According to RPBE, cubic elemental silicon (Si) in Fd-3m, #227 (fully relaxed (111)[-1-12] shear deformation) (remark: past the first instability in r2SCAN) has a true (Cauchy) shear stress when sheared by 24.5% of 11.7 GPa, a true (Cauchy) shear stress when sheared by 26.2% of 11.4 GPa and a true (Cauchy) shear stress when sheared by 28% of 10.5 GPa.
According to HSE06 on r2SCAN geometries, an In atom (bonded to 6 O; 3.74 Å from the defect) at interstitial H (charge -1; as a hydroxyl; nearest metals Ga at 2.5 Å, In at 2.6 Å, In at 2.7 Å, Ga at 2.8 Å and In at 3.1 Å) in amorphous In-Ga-Zn-O (In:Ga:Zn = 4:1:1) (remark: such values missed their lab check, which had only other elements; a learned potential made the glass; metals trap two of the electrons, and in HSE06 such forms are almost never as stable as charge +1; includes a lasting rearrangement of the glass) has a quadrupole coupling constant C_Q of ¹¹⁵In of 162 MHz.